DFT results

1. monoclinic ordered YTa0.5Nb0.5O4 in Cm, #8, Mo(Ta) defect, sublattice concentration 1/4: DFT-r2SCAN energy of substitution 4.11 eV
2. In2Al2PAs3 in Amm2: DFT-PBEsol theoretical widest band gap in the vicinity of the Fermi level 0.823 eV, theoretical occupied-unoccupied gap 0.823 eV